Calculated properties

CaY2O2 in I4/mmm
functional: r²SCAN+rVV10
R at λ = 450 nm: 10 %
R at λ = 550 nm: 48 %
R at λ = 633 nm: 51 %
R at λ = 650 nm: 51 %